## α-AlF₃(011̄2) at its fivefold-coordinated site, reaction Al* + F* + Hacnac(g) → Al(acnac)* + HF(g) (acnac = 4-iminopent-2-en-2-olate) at a top Al atom (originally bonded to 5 F), 1.92 nm² cell
rev-vdW-DF2//r²SCAN+rVV10 results
remark: not checked against measurements
reaction energy of the ligand's uptake: -0.86 eV

## vapor-phase SiCl₂ insertion into a bond of MoCl₄ producing Mo(SiCl₃)Cl₃
ωB97X-D3(BJ) results
entropy change of the reaction at 298 K and 1 bar: -171.8 J/(mol K)
ΔZPVE from reactants to products: 6.5 kJ mol⁻¹

## acetylacetone (enol) adsorbed on bare Cu(100), coverage 0.99 per nm², intact
vdW-DF2 results
remark: the same calculation in r2SCAN+rVV10 missed its lab check
adsorbate binding energy Eb (more negative = stronger binding): -0.54 eV

## amorphous InGaZnO4 (cooled at 270 K/ps), O atom (bonded to 2 In and 1 Ga at 1.78 to 2.11 Å), defect-free, quenched sample 7
DFT-r2SCAN results
remark: such values missed their lab check; a learned potential made the glass
¹⁷O QCC (C_Q): 5.04 MHz
asymmetry ηQ of the quadrupole coupling tensor: 0.65

## w-Al₀.₅₀₀Sc₀.₂₅₀Y₀.₂₅₀N with a 180° domain wall on (112̄0), the armchair inversion boundary, one random arrangement of 240 sites
r²SCAN on r²SCAN+rVV10 geometries results
remark: not checked against measurements
domain wall formation energy per unit area: 166 mJ/m²
average activation energy per unit wall area for moving a flat domain wall by one step: 128 mJ/m²

## amorphous HfO2, reaction Hf-O + HBr → Hf-Br + H-O of one molecule with one Hf-O bond, at one 2.26 Å bond picked as typical, with the attacked Hf bonded to 7 O, and the leaving O to 4 Hf at angles of 103°, 114° and 137° to the bond, in the product
r²SCAN+rVV10 results
remark: a learned potential made the glass; other bonds change too; the molecule falls apart with no barrier
Hf–O distance for the scissile bond (attacked to departing atom): 3.81 Å
Hf–Br distance (attacked atom to the molecule's Br): 2.81 Å
d(Br_molecule–H_transferred): 2.39 Å
O(leaving)–H(transferred) distance: 0.97 Å

## gas-phase reaction InCl(NH2)2 → InCl(NH2) + NH2
a collision-limit estimate on ωB97M-V//PBE0-D3(BJ) results
remark: not checked against measurements
upper bound on log10(k∞/s⁻¹) at 200 °C: -14.3
upper bound on log10(k∞/s⁻¹) at 300 °C: -8.6
upper bound on log10(k∞/s⁻¹) at 400 °C: -4.6

## W_Rh at the Σ5 (310)[001] STGB of CsCl-type RhAl, one solute atom per 0.84 nm²
RPBE results
remark: not checked against measurements
impurity segregation energy at the most favourable site with respect to a substitutional lattice site in bulk RhAl (negative = exothermic): -0.71 eV

## reaction Ni(Me-amd)* + H* → Ni* + HMe-amd* on Ni-terminated δ-Ni2Si(100) (axes b < a < c), HMe-amd: N,N'-dimethylacetamidine, Me-amd: N,N'-dimethylacetamidinate
rev-vdW-DF2 results
remark: this method puts whole depositions too far uphill
reaction energy for separately adsorbed reactants and products: 0.03 eV

## uncharged aqueous species [In(C₆H₄O₂)(OH)(H₂O)₃], octahedral, singlet, ligand bound by 2 phenolic O; ligand, in any protonation state: catecholate
ωB97M-V/SMD//B3LYP-D4 with 12 explicit outer waters results
net IAO charge on the outer-sphere waters: 0.07 e

## the gas-phase reaction AlCl2(NiPr2) → AlCl2(NHiPr) + propene
ωB97M(2)//PBE0-D3(BJ) results
remark: not checked against measurements
reaction enthalpy ΔHr at T = 298 K: 63.2 kJ mol⁻¹

## gas-phase dipolar dissociation e⁻ + P(SH) → P⁺ + SH⁻ + e⁻
B2GP-PLYP-D3(BJ)//ωB97X-D3(BJ) results
remark: not checked against measurements; a ground state's spin is unsure
minimum energy thermochemically required for the reaction at 0 K: 10.82 eV